Simulation summary

crystal; symmetry; case; method; result
ScNaS2; R3m; -; r²SCAN; ΔEf -2.00 eV/atom
TiGaB; P-6m2; +1% biaxial strain in the (0001) plane; GGA-PBEsol; softest optical mode frequency at q = 0 (negative if unstable) 138.3 1/cm
SnAl5; Cmmm; -; r²SCAN+D3(BJ); ΔEf 0.15 eV/atom
In3CuLa4; Pmm2; -1% strain applied along the [010] axis; GGA-PBEsol; softest optical mode frequency at q = 0 (negative if unstable) 13.86 1/cm
InAgAuMg; F-43m; -; HSE06; calculated Eg 0.00 eV
AuLaSe2; Pnnm; -; r²SCAN; softest optical mode frequency at q = 0 (negative if unstable) 20.35 1/cm
Pt3Ir6ZrHf2; C2/m; under biaxial strain of +1.5% in the (001) plane; LDA; "near-Fermi-level density of states (DOS, window half-width ≈ 0.4 eV) 0.569 states/eV per atom; ΔE vs. the undeformed cell 13.65 meV/atom; mean in-plane normal stress in the tension-positive convention 9.380 GPa"
InCoO4; P21/c; -; PBEsol+SOC; "near-Fermi-level density of states (DOS, window half-width ≈ 0.4 eV) 0.520 states/eV per atom; maximum local spin moment 0.978 μB; largest absolute orbital contribution to an atom's magnetic moment 0.024 μB"